1. spinel MnRh2O4: DFT-LDA (remark: doubtful: it includes the strain energy of another functional's geometry) enthalpy of formation -1.3 eV atom⁻¹